According to ωB97M-V without VV10//ωB97X-D3(BJ), gaseous FeF(CO)2 (name: dicarbonylfluoroiron) (remark: not checked against measurements; a ground state's spin is unsure) has a mean static electronic polarizability ⟨α⟩ of 9.52 Å3.

According to B3LYP-D4/C-PCM, the aqueous-phase oxidation of SiH2(GeH3)-GeH3 (a cluster representing SiGe) at the Si-Ge bond by the HO2⁻ ion (explicit solvation by 3 extra waters, 1 molar etchant, oxidation in more than one elementary step) (remark: this method missed its lab check; ωB97M-V's barriers for Ge and SiGe are far above those from measured etch rates) has a free energy difference at 25 °C between the two points that fix the ωB97M-V barrier (upper minus lower) of 57.8 kJ/mol.

At the RPBE//r2SCAN+rVV10 level, the reaction Hf(CH3COO)2* + CH3COOH(g) → Hf(CH3COO)3* + H* (on O) at a top Hf atom (originally bonded to 6 O) on bare (-111) surface of monoclinic HfO2 (1.31 nm² surface cell) (remark: not checked against measurements; a state may be metastable) shows a reaction energy of ligand uptake of -0.47 eV.

At the r2SCAN meta-GGA level, a Ga atom (bonded to 4 O; to 5 O without the defect; 2.30 Å from the defect) at an O vacancy (charge +2; the missing O was bonded to 3 In and 1 Ga; nearest metals In at 2.2 Å, Ga at 2.3 Å, In at 2.3 Å, In at 2.8 Å and Ga at 3.1 Å) in indium gallium oxide (amorphous, 3 In per 1 Ga) (remark: not checked against measurements; a learned potential made the glass; without the cell's charged background, about 0.2 eV higher per unit of positive charge; with the core hole its sign may differ) shows an initial-state ΔBE(Ga 1s) vs. the Ga mean in the defect-free film of 0.57 eV and an initial-state chemical shift of the Ga 1s XPS binding energy from the same atom's defect-free value of 0.33 eV.